First-principles data

Task: estimate the GGA-PBEsol result for Y3Zn2Ga (P-3m1).
Answer: N(E) within ~0.2 eV of EF 0.916 states/eV per atom, Voigt–Reuss–Hill shear modulus 39.61 GPa, VRH-averaged elastic modulus E 99.89 GPa, elastic stiffness coefficient c11 133.6 GPa, elastic stiffness coefficient c12 43.40 GPa and elastic stiffness coefficient c13 32.49 GPa

Task: estimate the OFR2 result for CaZnGa3 (No. 107).
Answer: N(E) within ~0.2 eV of EF 0.212 states/eV per atom